First-principles data

KTaO3 (perovskite), +1% biaxial strain in the (001) film plane, Amm2 symmetry, axes of the pseudocubic cell with a ≤ b
functional: PBEsol
remark: not checked against measurements
lattice parameter a: 4.027 Å
b lattice parameter: 4.027 Å
c lattice parameter: 3.970 Å
cell volume per formula unit: 64.37 Å^3
⟨B–X–B⟩ angle (B = octahedral cation, X = bridging anion): 176.0 °

anatase-phase TiO2 in which 1 Ga and 1 Sb replace Ti atoms in a cell of 8 formula units, most stable configuration found, cell and ions fully relaxed, P-42m symmetry, ideal anatase axes (a ≤ b)
functional: PBEsol on r²SCAN+rVV10 geometries
remark: not checked against measurements
⟨Z*_aa⟩ of Ti: 6.44 e
mean Born effective charge Z*_bb of Ti: 6.44 e
avg. Ti Born effective charge (BEC, cc component): 5.28 e
⟨Z*_aa⟩ of Ga: 3.47 e
mean Born effective charge Z*_bb of Ga: 3.47 e
avg. Ga Born effective charge (BEC, cc component): 3.99 e

underdense amorphous InGaZnO4 of density 5.53 g/cm³, O atom (bonded to 1 In and 3 Zn; 3.90 Å from the defect) at an O vacancy (charge +2; the missing O was bonded to 1 Ga and 3 Zn; nearest metals Ga at 2.3 Å, Zn at 2.6 Å, Zn at 3.1 Å, Zn at 3.5 Å and Ga at 3.6 Å)
functional: r2SCAN
remark: such values missed their lab check; a learned potential made the glass; the sign means little, as η is near 1
¹⁷O C_Q: 3.25 MHz
η_Q: 0.93

SiO2 on Si(001) under 1.5% biaxial tension, Si dangling bond (backed by three Si, a model of the Pb1 centre) near the interface, 1.1 angstroms inside the silicon from interface 1
functional: HSE06
remark: one site in one model; this method failed its lab check
effective U for charge state 0: 0.99 eV

the reaction 31 NiCp(NO)(g) + 6 Si2Cl6(g) + 67/2 H2(g) → Ni31Si12(s) + 31 CpH(g) + 31 NO(g) + 36 HCl(g)
functional: RPBE//rev-vdW-DF2
remark: this method missed its lab check, putting depositions too far uphill
E_elec(products) − E_elec(reactants): 35.15 eV
Gibbs reaction energy at 200 °C, all gases at 1 bar each: 12.31 eV
Gibbs reaction energy at 300 °C, all gases at 1 bar each: 7.48 eV
Gibbs reaction energy at 400 °C, all gases at 1 bar each: 2.78 eV

decomposition of surface-bound cyclo[CH(SiH3)CHCHCHCH] to surface cyclopentadienyl and surface SiH3 on NiSi(111) terminated by both Ni and Si
functional: rev-vdW-DF2
remark: a much lower path may exist; the saddle is mainly another motion than the bond's breaking
d_TS(Si-C), breaking bond: 2.32 Å
imaginary frequency of the transition state (magnitude, rigid slab): 145 cm-1
net atomic Bader charges summed over the adsorbate in the transition state: -0.44 e
zero-point vibrational energy correction to the forward reaction barrier: -0.05 eV

transition state in the aqueous cleavage of the Zr-O bond of Zr(OH)3-OSi(OH)3 (a cluster model of a silicate of Zr) by water, 3 further explicit waters, in pure water, hydrolysis; at this point: Zr-O breaks
functional: B3LYP-D4/C-PCM
Zr-O bond distance (bond to the leaving group): 3.195 Å
magnitude of the imaginary frequency ν‡: 92 cm-1

perovskite SrTiO3:La,Al (1 La_Sr + 1 Al_Ti per 4 f.u.), most stable configuration found, (001)-oriented film, +2% in-plane biaxial strain, P1 symmetry
functional: LDA
remark: not checked against measurements; for one orientation of the dopants; its symmetry isn't settled
deformation energy vs. the unstressed lattice: 56.6 meV per formula unit
avg. in-plane stress (tensile +, compressive −): 6.6 GPa